Simulation summary

Calculations on Sr2AgF6 [P-1] with DFT (r2SCAN) yield a stiffness coefficient c11 of 90.9 GPa, a stiffness coefficient c12 of 35.9 GPa, a stiffness coefficient c13 of 42.8 GPa, a stiffness coefficient c22 of 103 GPa, a stiffness coefficient c23 of 45.0 GPa and a stiffness coefficient c33 of 102 GPa.

Calculations on C10H9N3OS [P-1] with r2SCAN+rVV10 yield an energy above hull (E_hull) of 216 meV/atom, an atomization energy per atom of 5.02 eV atom⁻¹ and a mass per unit volume of 1.50 g cm⁻³.

With DFT (r2SCAN), we obtain for La4CoPd3 [Pmm2] an elastic shear modulus of 18.3 GPa, a modulus of elasticity in tension of 50.0 GPa, a Poisson ratio of 0.37, a mass per unit volume of 7.78 g cm⁻³, a hydrostatic bulk modulus of 61.7 GPa and an A_U of 0.75.

Calculations on La5SnSe4 [I4/m] with r2SCAN+rVV10 yield a stiffness coefficient c11 of 150 GPa, a stiffness coefficient c12 of 37.3 GPa, a stiffness coefficient c13 of 17.7 GPa, a stiffness coefficient c33 of 167 GPa, a stiffness coefficient c44 of 21.0 GPa and a stiffness coefficient c66 of 40.3 GPa.